DFT results

We ran HSE on the B<sub>Si</sub>-B<sub>Si</sub> associate in α-quartz SiO<sub>2</sub> (charge -1, spin 1/2, about C1 symmetry, nucleus: O with 2 B at 1.59 to 1.61 Å, with the most spin) and found that its net p spin on the atom (in its PAW sphere) is 0.712 electrons.

We ran HSE on C on O's site next to N on O's site in alpha-Al2O3 (R-3c) (charge 0, spin 1/2, about C1 symmetry, nucleus: O with 4 Al at 1.83 to 1.97 Å, 2.55 Å from the atom with the most spin) and found that its net p spin on the atom (in its PAW sphere) is 0.029 electrons.